Computed values

## AlBNAs in Cm, (010)-oriented surface, thickness t = 6.6 Å
DFT (LDA) results
remark: doubtful: the cells may differ in a second way, such as a distortion that only some of them made, so their differences needn't come from the stated change
ionization potential: 5.22 eV

## YCoNi4 in Cmmm
MACE-MPA-0 (machine-learned potential) results
cell volume per atom: 13.7 Å³ per atom

## In3GaSe3S3 in P1
DFT (LDA) results
remark: doubtful
density of states within about 0.4 eV of the Fermi energy: 0.024 states/eV per atom

## MnCoPt3Ni3 in P4mm
DFT-PBE results
remark: doubtful: it includes the strain energy of another functional's geometry
heat of formation: -0.11 eV atom⁻¹